We ran r²SCAN+rVV10 on the etch step (*Ge)(*Si)(*SiH)GeH + H(g) → (*Si)(*SiH)GeH2 + *Ge• (H• breaking the Ge-Ge back bond) on Si0.5Ge0.5(100)-(2×1), with one H on each dimer atom (at a site with one Ge that starts bonded to H at 1.54, Si at 2.40, Si at 2.46 and Ge at 2.44 Å, whose 2.44 Å bond breaks, 1.22 nm² cell) (remark: one random arrangement of the alloy) and found that its d(Ge–H) of the new bond in the product is 1.55 angstrom. We ran r²SCAN+rVV10 on the etch step (*Ge)2GeH2 + H(g) → (*Ge)GeH3 + *Ge• (H• breaking the Ge-Ge back bond; once the site has reacted with 1 H2) on H-Ge(111) surface with each top Ge atom singly terminated (1.25 nm² surface cell) (remark: includes the relief of any strain from the step before) and found that its d(Ge–H) of the new bond in the product is 1.54 angstrom.